First-principles data

r²SCAN+rVV10 predicts that monoclinic AgInAl4Te8 in #5 has an elastic constant (C11) of 58.3 GPa, an elastic constant (C12) of 27.9 GPa, an elastic constant (C13) of 12.5 GPa, an elastic constant (C22) of 48.6 GPa, an elastic constant (C23) of 27.7 GPa and an elastic constant (C33) of 58.2 GPa.

r2SCAN predicts that trigonal Ti2Mn4Al3 in #164 has an elastic constant (C11) of 203 GPa, an elastic constant (C12) of 57.5 GPa, an elastic constant (C13) of 15.3 GPa, an elastic constant (C33) of 238 GPa, an elastic constant (C44) of 58.6 GPa and an elastic constant (C14) of 28.8 GPa.

r2SCAN predicts that CaPd2Si2 in I4/mmm has an elastic constant (C11) of 171 GPa, an elastic constant (C12) of 66.4 GPa, an elastic constant (C13) of 94.1 GPa, an elastic constant (C33) of 188 GPa, an elastic constant (C44) of 56.5 GPa and an elastic constant (C66) of 33.7 GPa.

r2SCAN gives monoclinic Ba3Al2Ge4 in #12 an elastic constant (C44) of 30.6 GPa, an elastic constant (C55) of 29.3 GPa, an elastic constant (C66) of 43.3 GPa, an elastic constant (C15) of 4.0 GPa, an elastic constant (C25) of -1.6 GPa and an elastic constant (C35) of 1.7 GPa.